Tl₃AgMn₂Br₉ (P-3m1)
functional: r2SCAN+U+rVV10
shortest Mn–Br bond length: 2.58 Å
shortest Ag–Br bond length: 2.70 Å
shortest Tl–Br bond length: 3.60 Å

Mn₅Ru (C2/m)
functional: r2SCAN
nearest-neighbour Mn–Mn distance: 2.60 Å
shortest Mn–Ru bond length: 2.64 Å

Sr₂MnMoN₄ (Pmmn)
functional: r2SCAN
shortest Mo–N bond length: 1.85 Å
shortest Mn–N bond length: 2.03 Å
shortest Sr–N bond length: 2.52 Å

TiP₂S₆ (Fdd2)
functional: r2SCAN+rVV10
shortest P–S bond length: 2.01 Å
shortest Ti–S bond length: 2.44 Å